Calculated properties

harmonic transition-state theory on r²SCAN+rVV10//rev-vdW-DF2 run on surface reaction CH3CH2OH_ads → CH2CH2OH_ads + H_ads on Mo(110) with 4.5 × 10¹⁴ cm⁻² of preadsorbed N(CH3)2, 1.12 nm² cell (remark: the same calculation in rev-vdW-DF2 missed its lab check on clean surfaces' barriers; the layer rearranges into a higher form than its reference, and a lower one may exist) finished: log10 of the forward rate constant in s⁻¹ (200 °C) = 3.3, log10 of the forward rate constant in s⁻¹ (300 °C) = 4.9, log10 of the forward rate constant in s⁻¹ (400 °C) = 6.0, log10 of the backward rate constant in s⁻¹ (300 °C, per site at unit coverages) = 2.2, log10 of the reaction probability per collision from the gas (300 °C, if the layer doesn't block it) = -8.0
harmonic transition-state theory on RPBE//rev-vdW-DF2 run on reaction AlH(N(CH3)2)2* → AlH(N(CH3)2)* + N(CH3)2* on Al-terminated NiAl(100) finished: log10 of the forward rate constant in s⁻¹ (200 °C) = 5.4, log10 of the forward rate constant in s⁻¹ (300 °C) = 6.8, log10 of the forward rate constant in s⁻¹ (400 °C) = 7.9, log10 of the backward rate constant in s⁻¹ (300 °C, per site at unit coverages) = 6.5, log10 of the reaction probability per collision from the gas (300 °C) = 0.0